Calculations on orthorhombic CuHgInTe3 [P2221] (temperature: 300) with DFT-r2SCAN yield a proportion of the scattering of heat-conducting phonons due to four-phonon processes at 300 K with the r²SCAN meta-GGA of 33 % and a MFP below which phonons contribute 50% of κ_lat at 300 K (r²SCAN, BTE) of 12.7 nm.